First-principles data

At the r2SCAN ΔSCF level, the nearest metal to an H on metal at an O vacancy holding one H (charge -1; with two electrons trapped on metals) in amorphous InGaZnO4 of low density (5.24 g/cm³) (remark: not checked against measurements; a learned potential made the glass; some sites may ionize in a larger cell; some sites include a lasting rearrangement of the glass; most sites are probably less stable than at charge +1) shows a Ga 2p binding energy shift scatter (1σ, 16 sites where the selected atom is Ga) of 0.27 eV.